GeSi5 in No. 10 / PET-OMAD-S (machine-learned potential) (remark: without LO-TO splitting) / highest zone-center phonon: 500 cm-1
PbSO in No. 18 / GAM (remark: doubtful: it includes the strain energy of another functional's geometry) / energy of mixing from PbO2 and PbS2 in the Pbcn structure: 35.69 meV/atom
Ag3LaSi2 in No. 65 / DFT-PBEsol (remark: without LO-TO splitting) / highest zone-center phonon: 282 cm-1
WTa2O8 in No. 8 / DFT-r2SCAN / formation energy: -2.8 eV/atom